Calculated properties

Crystal & Case & Functional & Remark & Result \\
\hline
non-crystalline Ga-Zn oxide of metal composition Ga:Zn = 5:1 & Zn atom (bonded to 5 O; 3.54 Å from the defect) at an O vacancy (charge +2; the missing O was bonded to 2 Ga and 2 Zn; nearest metals Ga at 2.2 Å, Ga at 2.4 Å, Zn at 2.5 Å, Zn at 2.7 Å and Ga at 3.0 Å) & LAK on r2SCAN geometries & such values missed their lab check; a learned potential made the glass; includes a lasting rearrangement of the glass & C_Q(⁶⁷Zn) 21.5 MHz \\
non-crystalline Ga-Zn oxide of metal composition Ga:Zn = 1:2 & Zn atom (bonded to 4 O; 3.20 Å from the defect) at interstitial H (charge -1; as H on metal; nearest metals Zn at 1.6 Å, Zn at 1.8 Å, Zn at 2.8 Å, Zn at 3.2 Å and Ga at 3.3 Å) & LAK on r2SCAN geometries & such values missed their lab check; a learned potential made the glass; usually not the lowest form at this charge; includes a lasting rearrangement of the glass & C_Q(⁶⁷Zn) -16.9 MHz \\
amorphous mixed oxide of indium, gallium and zinc in the atomic proportions 3:1:1 & Zn atom (bonded to 4 O at 1.93 to 2.01 Å), quenched structure 2, no defects & HSE06 on r2SCAN geometries & such values missed their lab check; a learned potential made the glass & C_Q(⁶⁷Zn) 22.2 MHz \\
amorphous In-Ga-Zn oxide (In:Ga:Zn = 1:1:4) & Zn atom (with a share of the trapped electrons; neighbours O at 2.03, 2.03 and 2.04 Å; nearest metal Zn at 2.67 Å; 1.66 Å from the defect) at an O vacancy holding one H (charge -1; as H on metal; the missing O was bonded to 1 Ga and 2 Zn; nearest metals Zn at 1.6 Å, Zn at 1.7 Å, Zn at 2.1 Å, Zn at 2.2 Å and Zn at 3.3 Å) & HSE06 on r2SCAN geometries & such values missed their lab check; a learned potential made the glass; it may ionize in a larger cell; metals trap two of the electrons, and in HSE06 such forms are almost never as stable as charge +1; includes a lasting rearrangement of the glass & C_Q(⁶⁷Zn) 19.2 MHz; quadrupole asymmetry parameter η 0.14 \\
amorphous InGaZnO4 (cooled at 3 K/ps) & Zn atom (bonded to 6 O; 3.46 Å from the defect) at an O vacancy (charge +2; the missing O was bonded to 2 In and 2 Ga; nearest metals Ga at 2.0 Å, Ga at 2.3 Å, In at 2.5 Å, In at 2.5 Å and Ga at 3.0 Å) & LAK on r2SCAN geometries & such values missed their lab check; a learned potential made the glass & C_Q(⁶⁷Zn) 10.4 MHz \\
amorphous mixed oxide of indium, gallium and zinc in the atomic proportions 1:3:2 & Zn atom (bonded to 4 O; 3.76 Å from the defect) at an O vacancy (charge +2; the missing O was bonded to 1 Ga and 2 Zn; nearest metals Zn at 2.4 Å, Zn at 2.6 Å, Ga at 2.8 Å, Ga at 3.4 Å and Ga at 3.4 Å) & r²SCAN & such values missed their lab check; a learned potential made the glass & C_Q(⁶⁷Zn) 21.6 MHz; quadrupole asymmetry parameter η 0.69 \\
non-crystalline In-Zn oxide of metal composition In:Zn = 1:2 & Zn atom (bonded to 5 O; 2.15 Å from the defect) at an O vacancy (charge 0; the missing O was bonded to 2 In and 3 Zn; nearest metals Zn at 2.0 Å, In at 2.0 Å, Zn at 2.1 Å, In at 2.2 Å and Zn at 2.5 Å) & HSE06 on r2SCAN geometries & such values missed their lab check; a learned potential made the glass; it may ionize in a larger cell & C_Q(⁶⁷Zn) -15.9 MHz \\
amorphous In-Ga-Zn oxide (In:Ga:Zn = 2:3:1) & Zn atom (bonded to 4 O at 1.94 to 2.05 Å), defect-free, quenched sample 1 & LAK on r2SCAN geometries & such values missed their lab check; a learned potential made the glass & C_Q(⁶⁷Zn) 30.9 MHz \\
amorphous In-Ga-Zn oxide (In:Ga:Zn = 5:1:6) & Zn atom (bonded to 4 O; 3.90 Å from the defect) at an O vacancy (charge 0; the missing O was bonded to 1 In and 3 Zn; nearest metals In at 1.5 Å, Zn at 1.8 Å, Zn at 1.9 Å, Zn at 2.6 Å and Zn at 3.0 Å) & r²SCAN & such values missed their lab check; a learned potential made the glass & C_Q(⁶⁷Zn) 26.3 MHz; quadrupole asymmetry parameter η 0.50 \\
amorphous mixed oxide of indium, gallium and zinc in the atomic proportions 3:1:2 & Zn atom (bonded to 4 O; to 5 O without the defect; 3.80 Å from the defect) at interstitial H (charge -1; as H on metal; nearest metals Zn at 1.7 Å, Ga at 1.8 Å, In at 2.6 Å, Ga at 3.2 Å and Zn at 3.2 Å) & HSE06 on r2SCAN geometries & such values missed their lab check; a learned potential made the glass; usually not the lowest form at this charge & C_Q(⁶⁷Zn) -19.9 MHz \\
amorphous mixed oxide of indium, gallium and zinc in the atomic proportions 4:2:3 & Zn atom (bonded to 5 O; to 4 O without the defect; 3.79 Å from the defect) at an O vacancy holding one H (charge -1; as H on metal; the missing O was bonded to 1 In, 1 Ga and 1 Zn; nearest metals Zn at 1.8 Å, In at 1.8 Å, In at 2.8 Å, In at 2.9 Å and Ga at 3.1 Å) & HSE06 on r2SCAN geometries & such values missed their lab check; a learned potential made the glass; metals trap two of the electrons, and in HSE06 such forms are almost never as stable as charge +1 & C_Q(⁶⁷Zn) 13.9 MHz \\
non-crystalline In-Zn oxide of metal composition In:Zn = 1:5 & Zn atom (bonded to 4 O at 1.92 to 2.06 Å) (the higher in coupling of 2 such), quenched structure 1, no defects & HSE06 on r2SCAN geometries & such values missed their lab check; a learned potential made the glass & C_Q(⁶⁷Zn) 26.8 MHz \\
amorphous mixed oxide of indium, gallium and zinc in the atomic proportions 2:1:2 & Zn atom (neighbours O at 1.91, 1.99, 1.99 and 2.01 Å; nearest metal Zn at 2.83 Å; 3.65 Å from the defect) at interstitial H (charge +1; as a hydroxyl; nearest metals Zn at 2.5 Å, Zn at 2.5 Å, Zn at 2.5 Å, In at 2.6 Å and In at 2.7 Å) & r²SCAN & such values missed their lab check; a learned potential made the glass; the structure isn't a minimum in HSE06 & C_Q(⁶⁷Zn) 16.0 MHz; quadrupole asymmetry parameter η 0.70 \\
non-crystalline Ga-Zn oxide of metal composition Ga:Zn = 1:5 & Zn atom (bonded to 4 O at 1.94 to 2.19 Å), quenched structure 1, no defects & r²SCAN & such values missed their lab check; a learned potential made the glass & C_Q(⁶⁷Zn) 23.0 MHz; quadrupole asymmetry parameter η 0.23 \\
non-crystalline In-Zn oxide of metal composition In:Zn = 2:1 & Zn atom (bonded to 5 O; 3.26 Å from the defect) at an O vacancy holding two H (charge +2; as one H on metal and a hydroxyl; the missing O was bonded to 2 In and 2 Zn; nearest metals In at 2.0 Å, Zn at 2.1 Å, In at 2.7 Å, Zn at 3.3 Å and Zn at 3.4 Å) & HSE06 on r2SCAN geometries & such values missed their lab check; a learned potential made the glass & C_Q(⁶⁷Zn) -20.9 MHz \\
non-crystalline In-Zn oxide of metal composition In:Zn = 1:1 & Zn atom (bonded to 5 O; 2.82 Å from the defect) at an O vacancy (charge 0; the missing O was bonded to 3 In and 1 Zn; nearest metals Zn at 1.8 Å, In at 2.0 Å, In at 2.5 Å, In at 2.7 Å and Zn at 2.8 Å) & LAK on r2SCAN geometries & such values missed their lab check; a learned potential made the glass; the sign means little, as η is near 1 & C_Q(⁶⁷Zn) -15.3 MHz \\